According to GGA-PBEsol, CaK$_{2}$H$_{3}$F [Immm] (-0.5% equibiaxial strain in (001)) has a lowest Γ-point phonon frequency excluding acoustic modes (imaginary reported as negative) of 66.74 1/cm.
According to r²SCAN, GaAsSiO [P4/nmm] has a lowest Γ-point phonon frequency excluding acoustic modes (imaginary reported as negative) of -251.2 1/cm.